DFT results

compound, symmetry, case, method, result
Na5O6Re, C2/m, conduction electrons, r2SCAN + spin-orbit coupling, peak relaxation-time-normalized power factor at room temperature 12 ×10¹⁰ W/(m K² s); peak relaxation-time-normalized power factor at 600 K 17 ×10¹⁰ W/(m K² s); peak relaxation-time-normalized power factor at 900 K 15 ×10¹⁰ W/(m K² s)
chromium(III) selenide (Cr2Se3), P-31c, T = 600 K, r²SCAN, size of cubic forces relative to harmonic forces in per cent for classical thermal motion 25; percent 4-phonon contribution to τ⁻¹ of heat-carrying phonons 7